Computed values

| Crystal | Symmetry | System | Functional | Strain energy [meV atom⁻¹] | Average in-plane stress (tensile positive) [GPa] |
|---|---|---|---|---|---|
| Mg$_4$Ir$_{10}$CoNiB$_4$ | P4/m, No. 83 | under biaxial strain of -3.6% in the (001) plane | MACE-MPA-0 (machine-learned potential) | 36.41 | -12.49 |